We ran HSE on MgSe2O5 [Pbcn] and found that its calculated VBM–CBM gap is 4.40 eV.
When monoclinic intermetallic Ba3Au2In4 [C2/m, No. 12] is calculated with r²SCAN, the Ba 5p electron count per atom (filled states) is 5.9, the centroid of the occupied Ba 5p PDOS (EF = 0) is -13.69 eV, the Au 5d electron count per atom (filled states) is 9.8, the centroid of the occupied Au 5d PDOS (EF = 0) is -4.24 eV, the In 5s electron count per atom (filled states) is 1.4 and the centroid of the occupied In 5s PDOS (EF = 0) is -5.12 eV.
We ran r²SCAN on monoclinic intermetallic MgZnGa [C2/m, No. 12] and found that its K0 is 65 GPa.
We ran r²SCAN+rVV10 on elpasolite Cs2NaLuCl6 [Fm-3m] and found that its mean atoms-in-molecules (AIM) basin volume for Cs is 37.8 Å³, its mean atoms-in-molecules (AIM) basin volume for Na is 8.6 Å³, its mean atoms-in-molecules (AIM) basin volume for Lu is 12.9 Å³ and its mean atoms-in-molecules (AIM) basin volume for Cl is 32.8 Å³.
When orthorhombic As2O9Pu2 [C2221, No. 20] is calculated with r²SCAN+U, the Js is 0.44 T.
We ran r²SCAN on orthorhombic magnesium gallium germanide Mg6GaGe2 [Immm, No. 71] and found that its elastic constant C44 is 39.4 GPa, its elastic constant C55 is 39.4 GPa and its elastic constant C66 is 41.4 GPa.
We ran r²SCAN on tetragonal yttrium copper aluminum germanide Y2Cu4AlGe3 [P-4m2, No. 115] and found that its cell volume per atom is 16.6 Å³ per atom.
We ran r²SCAN on monoclinic AsNaO4Rb2 [P21/m, No. 11] and found that its distance between the nearest arsenic and oxygen atoms is 1.69 Å, its distance between the nearest sodium and oxygen atoms is 2.25 Å and its distance between the nearest rubidium and oxygen atoms is 2.78 Å.
We ran r²SCAN+U on UNb2O7 [Cmcm] and found that its elastic constant C11 is 367 GPa, its elastic constant C12 is 135 GPa, its elastic constant C13 is 131 GPa, its elastic constant C22 is 275 GPa, its elastic constant C23 is 124 GPa and its elastic constant C33 is 340 GPa.
We ran r²SCAN on monoclinic CaGeO8P2 [C2/c, No. 15] and found that its elastic constant C46 is 8.1 GPa.
When tetragonal Ag2HgS4Si [I-42m, No. 121] is calculated with r²SCAN shifted to the HSE06 gap, the static refractive index n(0) is 2.52, the ε∞ is 6.36, the n at 589 nm is 2.78, the birefringence Δn at long wavelengths is 0.050, the 589 nm birefringence is 0.036 and the threshold energy for direct absorption of 1 per micrometer is 1.74 eV.
We ran r²SCAN+rVV10 on triclinic C12H8Cl2CoN4S2 [P-1, No. 2] and found that its elastic constant C44 is 5.4 GPa, its elastic constant C55 is 7.1 GPa, its elastic constant C66 is 9.5 GPa, its elastic constant C14 is -0.5 GPa, its elastic constant C15 is 0.4 GPa and its elastic constant C16 is -3.5 GPa.
We ran r²SCAN + spin-orbit coupling on tetragonal BO2Tl [P41, No. 76] and found that its spin splitting ΔEVB is 18 meV, its energy separation of the spin-split conduction bands is 10 meV and its linear spin-splitting coefficient of the conduction band is 0.18 eV Å.
When orthorhombic intermetallic CuZnAl [Imm2, No. 44] is calculated with r²SCAN, the average net Bader charge per Cu atom is -0.78 e, the average net Bader charge per Zn atom is -0.44 e and the average net Bader charge per Al atom is 1.22 e.
When orthorhombic vanadium rhodium germanide VRhGe [Pnma, No. 62] is calculated with r²SCAN, the d(log moment)/d(log volume) is 1.26 and the bulk modulus is 163 GPa.
When monoclinic lanthanum zinc selenide La2ZnSe4 [P21/m, No. 11] is calculated with r²SCAN+rVV10, the b-axis hole mass mh,b is 0.21 m_e, the effective hole mass parallel to a is 2.2 m_e and the mh* (⊥ ab plane) is 2.3 m_e.